{"formula": "monoclinic HfO₂", "sg": "P2₁/c, #14", "case": "carbon–lanthanum defect pair (CO–LaHf), O site surrounded by 3 Hf atoms averaging 2.08 Å away, m_tot(q = +2) = 1 μB, m_tot(q = +1) = 2 μB, q = +2 not in its ground-state configuration", "xc": "DD-r2SCAN", "remark": "it has rearranged away from the named sites; one charge is never the lowest (negative U); the host also self-traps holes; such values missed their lab check", "emission width at 0 K (hole capture at charge +1) [eV]": 0.54}
{"formula": "(2×1)-reconstructed diamond(100) surface, each dimer carbon bonded to a single H", "case": "etch step (*C)2(*CH)CH + CH3(g) → (*C)2(*CH)C• + CH4(g) (CH3• taking H), computational cell spanning 1.01 nm² in the surface plane", "xc": "r2SCAN+rVV10", "remark": "not checked against measurements", "adsorption energy before reaction (negative if bound) [eV]": -0.12, "reaction energy (from the separated reactants to the separated products) [eV]": -0.10, "reaction energy (from the separated reactants to the adsorbed products, before desorption) [eV]": -0.24, "desorption energy of the gaseous product [eV]": 0.14}
{"formula": "gaseous RhCp(CO)(thf)", "case": "name: carbonyl(cyclopentadienyl)(tetrahydrofuran)rhodium", "xc": "B2GP-PLYP-D3(BJ)//ωB97X-D3(BJ)", "remark": "not checked against measurements", "vertical ionization energy [eV]": 6.38, "adiabatic ionization energy [eV]": 6.09, "adiabatic electron affinity (the anion is in loosely held pieces) [eV]": 0.88}
{"formula": "single W adatom on the Cu_0.75Zn_0.25 top layer of Cu(100)", "xc": "transition-state theory on PBEsol with r2SCAN+rVV10's prefactor", "remark": "not checked against measurements; the adatom is metastable, as it's lower once it enters or rearranges the surface; functionals disagree on its spin; the added element's arrangement is assumed", "rate per path of hopping in the easiest direction (25 °C) [s⁻¹]": 0.00019, "rate per path of hopping in the easiest direction (100 °C) [s⁻¹]": 0.32, "rate per path of hopping in the easiest direction (250 °C) [s⁻¹]": 1600, "rate per path of hopping in the easiest direction (400 °C) [s⁻¹]": 180000}
{"formula": "amorphous mixed oxide of indium, gallium and zinc in the atomic proportions 2:3:1", "case": "In atom (bonded to 6 O; to 5 O without the defect; 3.38 Å from the defect) at an O vacancy (charge +2; the missing O was bonded to 2 In, 1 Ga and 1 Zn; nearest metals In at 2.3 Å, In at 2.6 Å, Zn at 2.7 Å, Ga at 2.7 Å and In at 3.4 Å)", "xc": "r2SCAN", "remark": "such values missed their lab check, which had only other elements; a learned potential made the glass", "quadrupole coupling C_Q of ¹¹⁵In [MHz]": 206, "field-gradient asymmetry η": 0.45}
{"formula": "amorphous InGaO_x (In/Ga = 1/5)", "case": "O atom (bonded to 3 Ga; 3.16 Å from the defect) at an O vacancy holding two H (charge +2; as one H on metal and a hydroxyl; the missing O was bonded to 3 Ga; nearest metals Ga at 1.9 Å, Ga at 2.2 Å, Ga at 2.3 Å, In at 3.5 Å and Ga at 3.7 Å)", "xc": "r2SCAN", "remark": "not checked against measurements; a learned potential made the glass; without the cell's charged background, about 0.2 eV higher per unit of positive charge; with the core hole its sign may differ", "initial-state O 1s binding-energy shift (relative to its element's mean in the defect-free film) [eV]": 0.33, "initial-state O 1s binding-energy shift (relative to the same atom without the defect) [eV]": 0.28}
{"formula": "uncovered (110) face of molybdenum", "case": "band of the antisymmetric Mo-O stretch of O bonded to three Mo (the lower in wavenumber of 2 such; one mode per cell) at the reacting site after the step OH* → O* + H* (earlier: OH is adsorbed alone), cell covering 1.1 square nanometres", "xc": "PBEsol", "remark": "such values missed their lab check in r2SCAN+rVV10; the product may have lower forms", "harmonic wavenumber [cm-1]": 364}
{"formula": "near-interface Si dangling bond with one Ge and two Si back-bonds at SiO₂-covered Si₀.₅Ge₀.₅(001) strained to Si", "case": "0.8 Å into the Si0.5Ge0.5 from interface 2, total charge 0, reaction: Si-H + HF → Si-F + H2", "xc": "r2SCAN+rVV10", "remark": "one path at one site in one model; not checked against measurements", "reverse barrier [eV]": 1.73}
{"formula": "amorphous GaZnO_x (Ga/Zn = 1/2)", "case": "Zn atom (bonded to 4 O; 2.52 Å from the defect) at an O vacancy holding two H (charge +2; as one H on metal and a hydroxyl; the missing O was bonded to 1 Ga and 3 Zn; nearest metals Ga at 1.7 Å, Zn at 2.3 Å, Zn at 2.8 Å, Zn at 3.0 Å and Zn at 3.4 Å)", "xc": "r2SCAN", "remark": "not checked against measurements; a learned potential made the glass; without the cell's charged background, about 0.2 eV higher per unit of positive charge; with the core hole its sign may differ", "initial-state Zn 1s binding-energy shift (relative to its element's mean in the defect-free film) [eV]": 0.59, "initial-state Zn 1s binding-energy shift (relative to the same atom without the defect) [eV]": 0.49}
{"formula": "perovskite-type NaTaO₃", "case": "(110) film at +2% biaxial strain, space group Pna21, pseudocubic axes a ≤ b, single domain at 0 K and fixed strain", "xc": "PBEsol", "remark": "the same calculation in r2SCAN+rVV10 missed its lab check; functionals disagree on how polar it is; the cell is polar, so this may be a frozen ferroelectric's response; the soft mode is very sensitive to the pseudopotentials", "lowest principal static permittivity": 128, "middle principal static permittivity": 147, "highest principal static permittivity": 211}
{"formula": "theta-Al₂O₃", "case": "oxygen-site nitrogen (NO), at the O site with 3 Al neighbors (average distance 1.83 Å), spin moment 0 μB in the +3 charge state and 1 μB in the +2 charge state", "xc": "r2SCAN", "remark": "it has rearranged away from the named sites; the same atoms are lower as another defect; one charge would lose its carrier to a band; this method missed its lab check", "transition level above valence band (+3/+2) [eV]": -0.61, "transition level below conduction band (+3/+2) [eV]": 6.18}
{"formula": "substitutional Cl on the O site in amorphous Ga-Zn-O (Ga:Zn = 5:1)", "case": "3-fold O site, pre-defect bonds to Ga of 1.79/1.88/1.91 Å", "xc": "HSE06", "remark": "a learned potential made the glass; not checked against measurements; one site in one model", "reaction energy of filling the O vacancy (negative if favourable) (from ½Cl2, charge 0 when empty and +1 when filled, Fermi level at the conduction band minimum) [eV]": 0.34}
{"formula": "zincblende ZnSe", "case": "zinc vacancy (VZn), total magnetic moment 0 μB for q = 0 and 1 μB for q = -1, metastable configuration at q = -1", "xc": "DD-r2SCAN", "remark": "one vibration describes it poorly; from an extrapolated curve; such barriers missed their lab check, and real ones can be far lower", "classical capture barrier from the configuration-coordinate curves (electron capture at charge 0) [eV]": 0.01}
{"formula": "antipolar orthorhombic (Pbca) HfO2 with uncompensated vacancies on 3.12% of the O sites", "case": "clamped to the polar phase's (111) plane at +2% biaxial strain, in its own lowest orientation, Hf32O62 cell", "xc": "PBEsol", "remark": "not checked against measurements", "energy relative to the polar Pca21 film [meV per formula unit]": -9.1}
{"formula": "zincblende AlAs", "sg": "F4̄3m, #216", "case": "arsenic-site selenium (SeAs), charge +1, atom: Al with 3 As at 2.44 Å and 1 Se at 2.55 Å, 2.6 Å from the defect", "xc": "r2SCAN ΔSCF", "remark": "such values missed their lab check, which had only other elements; one k-point can split like atoms by about 0.3 eV", "core-level Al 2p binding-energy shift (relative to the perfect crystal) [eV]": 0.78, "initial-state part of the Al 2p shift (relative to the perfect crystal) [eV]": 0.74, "final-state (screening) part of the Al 2p shift (relative to the perfect crystal) [eV]": 0.04}
{"formula": "thermal ALD of Co on Co(0001) from Co(iPr-amd)2, then O2, then NH3", "case": "doses: 10 Pa for 2 s then 100 Pa for 10 s then 100 Pa for 10 s, with 5 s purges, iPr-amd: N,N'-diisopropylacetamidinate", "xc": "a mean-field microkinetic model on rev-vdW-DF2 (worse than guessing on published processes)", "remark": "this model missed its lab check; may miss an oxide, with no Hubbard U; the precursor already loosens a ligand as it lands; the model has no sink for the precursor's carbon, so any that stays limits growth; no sign that the precursor is stable; saturation is unsure, as dense layers rebuild the surface; rests on which adsorbates are assumed to crowd each other; the precursor may go on decomposing, so the real window may end far lower; the film may be impure", "highest temperature of the ALD window (scanned from 50 to 400 °C) [°C]": 400}